Relaxed structures from a DFT study of CF2 adsorbed on GaN(10-10), with one NH2 on each top Ga and one H on each top N

They can include metastable forms and reference structures, such as a clean host or a free molecule. Learned potentials proposed many of the starting structures, and made any amorphous part.

A slab (CF2Ga48H36N60), relaxed in r2SCAN+rVV10 with the first 72 atoms held:
147
Lattice="10.8451 0 0 -4.9375 9.0948 0 0 0 31" pbc="T T F"
H 2.153 0.94 5
H 4.947 2.454 5.001
H 7.739 3.969 5
H -0.313 5.485 5.001
H 2.476 7.003 5
H 5.271 8.517 5.001
H 4.32 0.944 5.148
H 7.113 2.458 5.148
H -0.94 3.975 5.149
H 1.854 5.49 5.149
H 4.644 7.007 5.148
H -3.407 8.523 5.148
N 1.445 0.383 5.471
N 4.237 1.899 5.471
N 7.03 3.414 5.471
N -1.023 4.93 5.472
N 1.769 6.446 5.472
N 4.561 7.962 5.471
H 8.385 1.216 6.479
H 0.332 2.733 6.479
H 3.125 4.248 6.479
H 5.918 5.764 6.479
H -2.135 7.279 6.479
H 0.656 8.796 6.479
Ga 1.394 0.711 7.309
Ga 4.186 2.227 7.309
Ga 6.979 3.743 7.309
Ga -1.074 5.258 7.309
Ga 1.718 6.775 7.31
Ga 4.51 8.29 7.309
N 8.537 0.934 7.448
N 0.484 2.45 7.448
N 3.276 3.966 7.448
N 6.068 5.481 7.448
N -1.985 6.997 7.448
N 0.807 8.513 7.448
Ga 6.809 0.778 8.312
N 3.084 0.95 8.274
Ga -1.244 2.294 8.312
N 5.876 2.466 8.274
Ga 1.548 3.81 8.312
N 8.668 3.982 8.274
Ga 4.341 5.326 8.312
N 0.615 5.498 8.275
Ga -3.712 6.841 8.312
N 3.407 7.013 8.274
Ga -0.92 8.357 8.312
N 6.199 8.529 8.274
N 7.122 0.198 10.128
Ga 2.789 1.514 10.105
N -0.93 1.714 10.127
Ga 5.582 3.03 10.106
N 1.862 3.23 10.127
Ga 8.374 4.546 10.106
N 4.654 4.745 10.127
Ga 0.321 6.062 10.106
N -3.399 6.261 10.127
Ga 3.113 7.577 10.106
N -0.607 7.777 10.128
Ga 5.905 9.093 10.105
Ga 5.421 0.001 11.048
N 1.697 0.198 11.031
Ga 8.213 1.517 11.047
N 4.489 1.714 11.031
Ga 0.16 3.033 11.048
N 7.282 3.229 11.032
Ga 2.952 4.549 11.048
N -0.771 4.745 11.031
Ga 5.745 6.064 11.048
N 2.021 6.261 11.031
Ga -2.309 7.58 11.048
N 4.813 7.777 11.031
Ga 1.389 0.76 12.855
N 8.52 0.956 12.877
Ga 4.191 2.274 12.865
N 0.463 2.474 12.88
Ga 6.977 3.791 12.864
N 3.26 3.987 12.885
Ga -1.076 5.305 12.864
N 6.046 5.503 12.881
Ga 1.72 6.822 12.861
N -2.006 7.016 12.874
Ga 4.51 8.337 12.864
N 0.791 8.535 12.874
Ga 6.816 0.763 13.799
N 3.087 0.953 13.762
Ga 9.606 2.277 13.8
N 5.89 2.479 13.79
Ga 1.558 3.785 13.799
N 8.675 3.988 13.787
Ga 4.355 5.3 13.81
N 0.633 5.498 13.779
Ga -3.706 6.825 13.8
N 3.421 7.01 13.784
Ga -0.913 8.339 13.789
N -4.634 8.54 13.782
Ga -0.011 0.025 15.601
N 7.122 0.2 15.62
Ga 2.797 1.519 15.583
N -0.926 1.727 15.634
Ga 5.577 3.019 15.631
N 1.86 3.224 15.649
Ga 8.348 4.571 15.604
Ga 0.31 6.087 15.589
N 7.428 6.264 15.625
Ga 3.107 7.607 15.595
N -0.61 7.771 15.607
N 4.66 4.735 15.666
N 4.505 1.66 16.434
N 1.719 0.173 16.471
N 7.306 3.2 16.502
Ga 2.965 4.53 16.545
N -0.771 4.745 16.457
N 2.04 6.236 16.486
N 4.825 7.767 16.458
Ga 8.235 1.465 16.599
Ga 0.148 3.036 16.578
Ga 5.75 6.064 16.609
Ga -2.284 7.533 16.582
Ga 0.49 9.062 16.574
H 1.596 0.479 17.436
H 4.163 1.909 17.426
H -0.946 5.133 17.393
H 1.867 6.624 17.42
H 4.619 8.171 17.385
H 7.132 3.514 17.459
N 8.62 0.735 18.284
N -1.951 6.891 18.316
N 0.84 8.431 18.317
N 0.42 2.918 18.447
N 6.082 5.695 18.413
N 2.985 4.029 18.478
H 1.958 3.812 18.633
H -2.764 6.351 18.62
H 0.172 7.708 18.572
H 7.824 0.238 18.674
H 5.681 4.849 18.798
H 0.676 2.031 18.864
C 3.633 2.735 18.861
H 5.671 0.064 19.018
H 8.968 1.377 18.984
H -0.369 3.273 18.977
H 5.83 6.457 19.032
H -1.815 7.621 19.008
F 5.002 3.106 19.072
H 3.265 4.786 19.114
F 3.195 2.529 20.166

A slab (CF2Ga48H36N60), relaxed in r2SCAN+rVV10 with the first 72 atoms held:
147
Lattice="10.8451 0 0 -4.9375 9.0948 0 0 0 31" pbc="T T F"
H 2.153 0.94 5
H 4.947 2.454 5.001
H 7.739 3.969 5
H -0.313 5.485 5.001
H 2.476 7.003 5
H 5.271 8.517 5.001
H 4.32 0.944 5.148
H 7.113 2.458 5.148
H -0.94 3.975 5.149
H 1.854 5.49 5.149
H 4.644 7.007 5.148
H -3.407 8.523 5.148
N 1.445 0.383 5.471
N 4.237 1.899 5.471
N 7.03 3.414 5.471
N -1.023 4.93 5.472
N 1.769 6.446 5.472
N 4.561 7.962 5.471
H 8.385 1.216 6.479
H 0.332 2.733 6.479
H 3.125 4.248 6.479
H 5.918 5.764 6.479
H -2.135 7.279 6.479
H 0.656 8.796 6.479
Ga 1.394 0.711 7.309
Ga 4.186 2.227 7.309
Ga 6.979 3.743 7.309
Ga -1.074 5.258 7.309
Ga 1.718 6.775 7.31
Ga 4.51 8.29 7.309
N 8.537 0.934 7.448
N 0.484 2.45 7.448
N 3.276 3.966 7.448
N 6.068 5.481 7.448
N -1.985 6.997 7.448
N 0.807 8.513 7.448
Ga 6.809 0.778 8.312
N 3.084 0.95 8.274
Ga -1.244 2.294 8.312
N 5.876 2.466 8.274
Ga 1.548 3.81 8.312
N 8.668 3.982 8.274
Ga 4.341 5.326 8.312
N 0.615 5.498 8.275
Ga -3.712 6.841 8.312
N 3.407 7.013 8.274
Ga -0.92 8.357 8.312
N 6.199 8.529 8.274
N 7.122 0.198 10.128
Ga 2.789 1.514 10.105
N -0.93 1.714 10.127
Ga 5.582 3.03 10.106
N 1.862 3.23 10.127
Ga 8.374 4.546 10.106
N 4.654 4.745 10.127
Ga 0.321 6.062 10.106
N -3.399 6.261 10.127
Ga 3.113 7.577 10.106
N -0.607 7.777 10.128
Ga 5.905 9.093 10.105
Ga 5.421 0.001 11.048
N 1.697 0.198 11.031
Ga 8.213 1.517 11.047
N 4.489 1.714 11.031
Ga 0.16 3.033 11.048
N 7.282 3.229 11.032
Ga 2.952 4.549 11.048
N -0.771 4.745 11.031
Ga 5.745 6.064 11.048
N 2.021 6.261 11.031
Ga -2.309 7.58 11.048
N 4.813 7.777 11.031
Ga 1.396 0.759 12.861
N 8.513 0.955 12.877
Ga 4.189 2.275 12.864
N 0.463 2.471 12.876
Ga 6.978 3.791 12.865
N 3.259 3.986 12.877
Ga -1.074 5.304 12.865
N 6.046 5.502 12.879
Ga 1.72 6.825 12.856
N -2.007 7.015 12.883
Ga 4.509 8.338 12.862
N 0.784 8.534 12.88
Ga 6.811 0.761 13.801
N 3.098 0.95 13.782
Ga 9.604 2.28 13.794
N 5.888 2.477 13.79
Ga 1.557 3.789 13.797
N 8.674 3.993 13.789
Ga 4.346 5.305 13.804
N 0.635 5.507 13.768
Ga 7.137 6.811 13.803
N 3.417 7.018 13.78
Ga -0.913 8.332 13.801
N -4.628 8.53 13.778
Ga 10.825 0.032 15.583
N 7.093 0.195 15.627
Ga 2.791 1.542 15.598
N 9.899 1.715 15.616
Ga 5.575 3.049 15.615
N 1.861 3.225 15.619
Ga -2.455 4.556 15.625
N 4.656 4.75 15.638
Ga 0.329 6.061 15.591
Ga 3.088 7.603 15.593
N -0.62 7.758 15.646
N 7.43 6.248 15.655
N -0.726 4.714 16.444
N 4.808 7.784 16.444
N 1.708 0.181 16.474
N 4.51 1.683 16.482
N 7.302 3.204 16.488
N 2.048 6.228 16.48
Ga -2.318 7.564 16.531
Ga 8.222 1.467 16.585
Ga 0.167 2.997 16.579
Ga 2.97 4.496 16.597
Ga 5.72 6.07 16.591
Ga 0.481 9.062 16.61
H 1.53 0.562 17.41
H 4.293 2.097 17.402
H -0.794 5.108 17.424
H 1.87 6.57 17.428
H 4.639 8.159 17.385
H 7.172 3.503 17.455
N 8.523 0.812 18.321
N 0.489 2.349 18.321
N 3.339 3.749 18.278
N 0.785 8.431 18.354
N 5.914 6.003 18.468
N -2.308 7.132 18.472
H 7.761 0.192 18.597
H -0.204 1.643 18.562
H 0.315 7.557 18.588
H 2.54 3.262 18.674
H -3.306 6.905 18.726
F -2.335 4.89 18.913
H 6.226 5.148 18.913
C -1.402 5.991 18.909
H 5.072 6.308 18.947
H 8.592 1.528 19.037
H 0.393 3.074 19.027
H 3.715 4.374 18.979
H -2.008 7.954 18.994
H 0.614 9.08 19.113
F -1.237 6.233 20.268

A slab (CF2Ga48H36N60), relaxed in r2SCAN+rVV10 with the first 72 atoms held:
147
Lattice="10.8451 0 0 -4.9375 9.0948 0 0 0 31" pbc="T T F"
H 2.153 0.94 5
H 4.947 2.454 5.001
H 7.739 3.969 5
H -0.313 5.485 5.001
H 2.476 7.003 5
H 5.271 8.517 5.001
H 4.32 0.944 5.148
H 7.113 2.458 5.148
H -0.94 3.975 5.149
H 1.854 5.49 5.149
H 4.644 7.007 5.148
H -3.407 8.523 5.148
N 1.445 0.383 5.471
N 4.237 1.899 5.471
N 7.03 3.414 5.471
N -1.023 4.93 5.472
N 1.769 6.446 5.472
N 4.561 7.962 5.471
H 8.385 1.216 6.479
H 0.332 2.733 6.479
H 3.125 4.248 6.479
H 5.918 5.764 6.479
H -2.135 7.279 6.479
H 0.656 8.796 6.479
Ga 1.394 0.711 7.309
Ga 4.186 2.227 7.309
Ga 6.979 3.743 7.309
Ga -1.074 5.258 7.309
Ga 1.718 6.775 7.31
Ga 4.51 8.29 7.309
N 8.537 0.934 7.448
N 0.484 2.45 7.448
N 3.276 3.966 7.448
N 6.068 5.481 7.448
N -1.985 6.997 7.448
N 0.807 8.513 7.448
Ga 6.809 0.778 8.312
N 3.084 0.95 8.274
Ga -1.244 2.294 8.312
N 5.876 2.466 8.274
Ga 1.548 3.81 8.312
N 8.668 3.982 8.274
Ga 4.341 5.326 8.312
N 0.615 5.498 8.275
Ga -3.712 6.841 8.312
N 3.407 7.013 8.274
Ga -0.92 8.357 8.312
N 6.199 8.529 8.274
N 7.122 0.198 10.128
Ga 2.789 1.514 10.105
N -0.93 1.714 10.127
Ga 5.582 3.03 10.106
N 1.862 3.23 10.127
Ga 8.374 4.546 10.106
N 4.654 4.745 10.127
Ga 0.321 6.062 10.106
N -3.399 6.261 10.127
Ga 3.113 7.577 10.106
N -0.607 7.777 10.128
Ga 5.905 9.093 10.105
Ga 5.421 0.001 11.048
N 1.697 0.198 11.031
Ga 8.213 1.517 11.047
N 4.489 1.714 11.031
Ga 0.16 3.033 11.048
N 7.282 3.229 11.032
Ga 2.952 4.549 11.048
N -0.771 4.745 11.031
Ga 5.745 6.064 11.048
N 2.021 6.261 11.031
Ga -2.309 7.58 11.048
N 4.813 7.777 11.031
Ga 1.386 0.758 12.859
N 8.521 0.955 12.875
Ga 4.188 2.276 12.863
N 0.462 2.473 12.878
Ga 6.98 3.792 12.865
N 3.258 3.989 12.879
Ga -1.076 5.302 12.865
N 6.05 5.505 12.879
Ga 1.718 6.822 12.864
N -2.006 7.014 12.874
Ga 4.51 8.335 12.865
N 0.79 8.535 12.876
Ga 6.823 0.765 13.789
N 3.09 0.95 13.767
Ga 9.608 2.274 13.805
N 5.89 2.474 13.786
Ga 1.557 3.789 13.799
N -2.166 3.988 13.794
Ga 4.353 5.303 13.807
N 0.627 5.503 13.788
Ga -3.703 6.821 13.806
N 3.417 7.015 13.788
Ga -0.918 8.334 13.782
N 6.209 8.533 13.787
Ga 10.834 0.017 15.609
N 7.131 0.196 15.623
Ga 2.765 1.531 15.58
N 9.909 1.713 15.63
Ga 5.583 3.06 15.613
N 1.858 3.232 15.628
Ga 8.358 4.558 15.619
N 4.657 4.751 15.636
Ga 0.311 6.07 15.606
N -3.391 6.265 15.633
Ga 3.119 7.592 15.607
N -0.609 7.769 15.615
N 4.49 1.695 16.413
Ga 5.421 0.007 16.461
N 1.716 0.173 16.475
N 7.3 3.194 16.496
N -0.756 4.716 16.489
N 2.036 6.234 16.491
N 4.834 7.748 16.481
Ga 8.238 1.485 16.615
Ga 0.182 2.99 16.595
Ga 2.982 4.504 16.603
Ga 5.772 6.029 16.615
Ga -2.298 7.555 16.593
H 1.515 0.537 17.414
H 4.316 1.822 17.425
H 7.101 3.565 17.435
H -0.904 5.055 17.442
H 4.606 8.083 17.423
H 1.892 6.53 17.457
N 8.542 0.766 18.327
N 0.51 2.331 18.325
N 6.179 5.404 18.333
N 3.316 4.175 18.411
N -1.844 7.069 18.366
N 0.584 8.747 18.41
H 9.509 0.891 18.615
H 0.005 7.913 18.6
H 1.404 2.661 18.678
H 3.607 3.253 18.722
H 5.342 4.956 18.711
H -2.367 6.257 18.682
H 1.541 8.614 18.768
H 7.965 1.201 19.04
H -0.184 2.597 19.015
H 6.413 6.149 18.982
H -2.062 7.811 19.028
C 4.841 0.813 19.13
F 5.889 1.799 19.054
H 2.636 4.523 19.074
F 4.903 0.431 20.459

A slab (CF2Ga48H36N60), relaxed in r2SCAN+rVV10 with the first 72 atoms held:
147
Lattice="10.8451 0 0 -4.9375 9.0948 0 0 0 31" pbc="T T F"
H 2.153 0.94 5
H 4.947 2.454 5.001
H 7.739 3.969 5
H -0.313 5.485 5.001
H 2.476 7.003 5
H 5.271 8.517 5.001
H 4.32 0.944 5.148
H 7.113 2.458 5.148
H -0.94 3.975 5.149
H 1.854 5.49 5.149
H 4.644 7.007 5.148
H -3.407 8.523 5.148
N 1.445 0.383 5.471
N 4.237 1.899 5.471
N 7.03 3.414 5.471
N -1.023 4.93 5.472
N 1.769 6.446 5.472
N 4.561 7.962 5.471
H 8.385 1.216 6.479
H 0.332 2.733 6.479
H 3.125 4.248 6.479
H 5.918 5.764 6.479
H -2.135 7.279 6.479
H 0.656 8.796 6.479
Ga 1.394 0.711 7.309
Ga 4.186 2.227 7.309
Ga 6.979 3.743 7.309
Ga -1.074 5.258 7.309
Ga 1.718 6.775 7.31
Ga 4.51 8.29 7.309
N 8.537 0.934 7.448
N 0.484 2.45 7.448
N 3.276 3.966 7.448
N 6.068 5.481 7.448
N -1.985 6.997 7.448
N 0.807 8.513 7.448
Ga 6.809 0.778 8.312
N 3.084 0.95 8.274
Ga -1.244 2.294 8.312
N 5.876 2.466 8.274
Ga 1.548 3.81 8.312
N 8.668 3.982 8.274
Ga 4.341 5.326 8.312
N 0.615 5.498 8.275
Ga -3.712 6.841 8.312
N 3.407 7.013 8.274
Ga -0.92 8.357 8.312
N 6.199 8.529 8.274
N 7.122 0.198 10.128
Ga 2.789 1.514 10.105
N -0.93 1.714 10.127
Ga 5.582 3.03 10.106
N 1.862 3.23 10.127
Ga 8.374 4.546 10.106
N 4.654 4.745 10.127
Ga 0.321 6.062 10.106
N -3.399 6.261 10.127
Ga 3.113 7.577 10.106
N -0.607 7.777 10.128
Ga 5.905 9.093 10.105
Ga 5.421 0.001 11.048
N 1.697 0.198 11.031
Ga 8.213 1.517 11.047
N 4.489 1.714 11.031
Ga 0.16 3.033 11.048
N 7.282 3.229 11.032
Ga 2.952 4.549 11.048
N -0.771 4.745 11.031
Ga 5.745 6.064 11.048
N 2.021 6.261 11.031
Ga -2.309 7.58 11.048
N 4.813 7.777 11.031
Ga 1.394 0.758 12.861
N 8.512 0.952 12.88
Ga 4.187 2.274 12.864
N 0.465 2.471 12.872
Ga 6.979 3.79 12.861
N 3.256 3.987 12.874
Ga -1.074 5.307 12.863
N 6.046 5.501 12.872
Ga 1.717 6.825 12.863
N -2.003 7.019 12.879
Ga 4.51 8.338 12.864
N 0.785 8.536 12.883
Ga 6.815 0.755 13.81
N 3.094 0.953 13.782
Ga -1.234 2.273 13.793
N 5.892 2.471 13.783
Ga 1.554 3.791 13.794
N -2.164 3.985 13.78
Ga 4.346 5.307 13.794
N 0.627 5.508 13.787
Ga 7.138 6.818 13.795
N 3.415 7.022 13.79
Ga -0.916 8.335 13.807
N -4.633 8.534 13.782
Ga -0.003 0.017 15.603
Ga 2.771 1.534 15.598
N 9.914 1.711 15.613
Ga 5.579 3.063 15.597
N 1.85 3.23 15.616
Ga 8.366 4.558 15.598
N 4.641 4.749 15.617
Ga 0.315 6.082 15.607
N 7.432 6.248 15.614
Ga 3.109 7.592 15.613
N -0.616 7.778 15.65
N 7.107 0.189 15.659
N 4.493 1.724 16.45
N 1.721 0.163 16.487
N 7.307 3.194 16.487
N -0.751 4.716 16.473
N 2.037 6.241 16.496
N 4.837 7.751 16.478
Ga 5.402 0.006 16.589
Ga 8.242 1.477 16.592
Ga 0.172 2.994 16.584
Ga 2.959 4.504 16.583
Ga 5.748 6.023 16.584
Ga -2.314 7.527 16.596
H 1.558 0.541 17.427
H 4.323 2.06 17.403
H 7.118 3.568 17.424
H -0.947 5.077 17.412
H 4.684 8.131 17.418
H 1.864 6.544 17.46
N 8.701 0.818 18.306
N 0.522 2.349 18.316
N 3.276 3.888 18.33
N 6.041 5.344 18.318
N -2.052 6.751 18.303
H -2.764 6.037 18.46
H 8.017 0.135 18.615
H -0.177 1.662 18.59
H 2.626 3.148 18.587
H 5.313 4.67 18.558
C 0.382 8.857 18.61
F 3.976 0.165 18.948
H -0.061 6.949 18.859
H 8.631 1.547 19.011
H 0.542 3.058 19.041
H 3.208 4.598 19.051
H 6.042 6.042 19.054
H -2.146 7.426 19.054
N 0.679 7.597 19.157
F 6.055 0.702 19.303
H 0.66 7.646 20.175
